Computed values

With Boltzmann equation in r2SCAN+rVV10, we obtain for Na3VOS3 (space group Pnma) (temperature: 80) a mean lattice thermal conductivity at 80 K by the Boltzmann equation in r2SCAN of 7.44 W/(m K), a lattice thermal conductivity in its worst direction at 80 K by the Boltzmann equation in r2SCAN of 4.77 W/(m K), a ratio of the best direction's lattice thermal conductivity to the worst's at 80 K by the Boltzmann equation in r2SCAN of 2.10, a mean width of the phonons, as a share of their frequency, at 80 K by the Boltzmann equation in r2SCAN of 1.04 % and a share of the lattice thermal conductivity that is tunnelling between modes at 80 K by the Boltzmann equation in r2SCAN of 1.57 %.
With r2SCAN, we obtain for the (301) surface of Fe$_5$Al$_2$B (space group I4/mcm) (remark: perhaps lowered by a distortion) a surface energy of 1.89 J/m2.
With HSE06, we obtain for Sr$_2$Zn$_2$As$_3$ (space group C2/m) a formation energy of -0.90 eV/atom.
As measured, La2S3 (phase not stated) has a band gap of 2.91 eV. With G0W0 with spin-orbit coupling, we obtain for alpha-lanthanum sesquisulfide a calculated band gap of 2.07 eV.
Calculations on antiperovskite Ba$_3$SnO (space group Pm$\bar{3}$m) with r2SCAN+rVV10 yield a density of 5.65 g/cm³, an energy above competing phases of -69 meV/atom, a cohesive energy of 4.27 eV/atom and a states at Fermi level of 0.02 per eV per atom.
Calculations on Ga$_2$GeTe (space group I$\bar{4}$2d) with r2SCAN+rVV10 yield a density of 5.38 g/cm³, an energy above competing phases of -15 meV/atom and a cohesive energy of 3.37 eV/atom.
Calculations on Sr5Si7 (space group P21/m) with r2SCAN+rVV10 yield a volume of 25.1 Å³/atom.
Calculations on ZrRu$_3$B (space group Pm$\bar{3}$m) with linear response in r2SCAN yield an electron-phonon coupling λ of 0.23.